Computed values

compound & system & functional & remark & result \\
\hline
gaseous Rh(NO) & name: nitrosylrhodium & binary-encounter-Bethe (BEB) theory on G0W0 levels//ωB97X-D3(BJ) & not checked against measurements & peak total electron-impact ionization cross section 11.2 Å²; electron energy at the peak of the ionization cross section 78 eV \\
gaseous Co(EtCp)(OH) & name: (ethylcyclopentadienyl)(hydroxo)cobalt & binary-encounter-Bethe (BEB) theory on G0W0 levels//ωB97X-D3(BJ) & not checked against measurements & peak total electron-impact ionization cross section 22.6 Å²; electron energy at the peak of the ionization cross section 82 eV \\
gaseous AlH(NH2) & name: amidohydridoaluminium & binary-encounter-Bethe (BEB) theory on Hartree-Fock orbitals with an ωB97M-V threshold & this method missed its lab check & peak total electron-impact ionization cross section 6.50 Å² \\
gaseous ZrCl3(Me-amd) & name: trichloro(N,N'-dimethylacetamidinato)zirconium & binary-encounter-Bethe (BEB) theory on G0W0 levels//ωB97X-D3(BJ) & not checked against measurements & peak total electron-impact ionization cross section 29.9 Å²; electron energy at the peak of the ionization cross section 72 eV \\